Simulation summary

crystal  system  functional  remark  result
clean AlN(101̄0)  Cl atom (bonded to Al of the surface) of reacted Si2Cl6 (split into Cl4Si2 (on Al and N) and 2 × Cl (on Al)), 1.08 nm⁻² coverage  r2SCAN+rVV10  other products may be lower  d(Cl–Al_surf) 2.17 Å; height along the surface normal, measured from the adsorbate-free slab's topmost heavy atom 2.1 Å
pristine Ru(0001)  Cl atom (bonded to Al, and to Ru of the surface; one of 2 alike) of intact adsorbed AlMeCl2, 0.99 nm⁻² coverage  r2SCAN+rVV10  at best metastable, as a reacted form is lower  bond distance R(Cl–Al) 2.30 Å; d(Cl–Ru_surf) 2.46 Å; height along the surface normal, measured from the adsorbate-free slab's topmost heavy atom 2.5 Å